We ran G0W0@r2SCAN (with r2SCAN's spin-orbit coupling added) on monoclinic Sc₂SnTe₄ (space group C2/m) and found that its calculated G0W0+SOC direct band gap is 1.54 eV and its calculated ΔE_g (direct minus fundamental, SOC-corrected G0W0) is 0.09 eV.
We ran G0W0@r2SCAN (with r2SCAN's spin-orbit coupling added) on tetragonal PbZrO₄ (space group I4₁/a) and found that its calculated G0W0+SOC direct band gap is 3.12 eV and its calculated ΔE_g (direct minus fundamental, SOC-corrected G0W0) is 0.00 eV.
We ran G0W0@r2SCAN (with r2SCAN's spin-orbit coupling added) on rhombohedral Cd₄ZnTe₅ (space group R3m) and found that its calculated G0W0+SOC direct band gap is 1.52 eV and its calculated ΔE_g (direct minus fundamental, SOC-corrected G0W0) is 0.00 eV.
We ran G0W0@r2SCAN (with r2SCAN's spin-orbit coupling added) on monoclinic SrReN₃ (space group C2/c) and found that its calculated G0W0+SOC direct band gap is 3.34 eV and its calculated ΔE_g (direct minus fundamental, SOC-corrected G0W0) is 0.06 eV.
We ran G0W0@r2SCAN (with r2SCAN's spin-orbit coupling added) on orthorhombic Ca₃Ge₂O₇ (space group Cmc2₁) and found that its calculated G0W0+SOC direct band gap is 5.38 eV and its calculated ΔE_g (direct minus fundamental, SOC-corrected G0W0) is 0.14 eV.
When defect chalcopyrite HgGa2Se4 (space group I-4) is calculated with G0W0@r2SCAN (with r2SCAN's spin-orbit coupling added), the calculated G0W0+SOC direct band gap is 1.96 eV and the calculated ΔE_g (direct minus fundamental, SOC-corrected G0W0) is 0.00 eV.
We ran G0W0@r2SCAN (with r2SCAN's spin-orbit coupling added) on tetragonal rubidium pentafluoroaluminate (space group P4/mmm) and found that its calculated G0W0+SOC direct band gap is 11.09 eV and its calculated ΔE_g (direct minus fundamental, SOC-corrected G0W0) is 0.04 eV.
When SrNb2O6 (space group Pnma) is calculated with G0W0@r2SCAN (with r2SCAN's spin-orbit coupling added), the calculated G0W0+SOC direct band gap is 4.77 eV and the calculated ΔE_g (direct minus fundamental, SOC-corrected G0W0) is 0.00 eV.